Calculations on a N(CH3)2 overlayer on the Al/Cu-terminated θ-CuAl2(101) surface (simulation cell of 1.41 nm² in the surface plane) with RPBE//rev-vdW-DF2 (remark: not checked against measurements; the surface itself rearranges) yield a mean energy of formation per adspecies at a surface density of 5.0 nm⁻², relative to CH4(g), NH3(g) and H2(g) of 2.46 eV and a mean energy of formation per adspecies at a surface density of 5.7 nm⁻², relative to CH4(g), NH3(g) and H2(g) of 2.78 eV.
Calculations on iridium (100) substrate carrying an adsorbed layer of atomic boron (simulation cell of 1.19 nm² in the surface plane) with RPBE//rev-vdW-DF2 (remark: the surface itself rearranges; may be far too high, as forms that rebuild the surface were set aside) yield a ΔE_f per adsorbate at 19.3 nm^-2 vs. BH3(g) and H2(g), mean of -1.46 eV.
With r2SCAN+rVV10//rev-vdW-DF2, we obtain for rhodium (100) substrate carrying an adsorbed layer of atomic aluminum (simulation cell of 1.16 nm² in the surface plane) (remark: not checked against measurements) an E_f per adsorbate at 12.0 nm⁻² (average, referenced to bulk Al) of -1.63 eV and an E_f per adsorbate at 13.8 nm⁻² (average, referenced to bulk Al) of -1.52 eV.
With rev-vdW-DF2, we obtain for an adlayer of acac on Al/Ru-terminated RuAl(110) (1.77 nm² cell, acac: acetylacetonate) (remark: not checked against measurements) a mean energy of formation per adspecies at a surface density of 0.6 nm⁻², relative to CH4(g), H2O(g) and H2(g) of 3.36 eV, a mean energy of formation per adspecies at a surface density of 1.1 nm⁻², relative to CH4(g), H2O(g) and H2(g) of 3.28 eV, a mean energy of formation per adspecies at a surface density of 1.7 nm⁻², relative to CH4(g), H2O(g) and H2(g) of 3.40 eV, a mean energy of formation per adspecies at a surface density of 2.3 nm⁻², relative to CH4(g), H2O(g) and H2(g) of 3.46 eV, a mean energy of formation per adspecies at a surface density of 2.8 nm⁻², relative to CH4(g), H2O(g) and H2(g) of 3.57 eV and a mean energy of formation per adspecies at a surface density of 3.4 nm⁻², relative to CH4(g), H2O(g) and H2(g) of 3.96 eV.
With RPBE//rev-vdW-DF2, we obtain for CN adlayer on the Al-terminated NiAl (100) facet (simulation cell of 1.0 nm² in the surface plane) (remark: not checked against measurements; the surface itself rearranges; at best metastable in rev-vdW-DF2) a mean energy of formation per adspecies at a surface density of 10.0 nm⁻², relative to CH4(g), NH3(g) and H2(g) of 2.88 eV and a mean energy of formation per adspecies at a surface density of 12.1 nm⁻², relative to CH4(g), NH3(g) and H2(g) of 3.26 eV.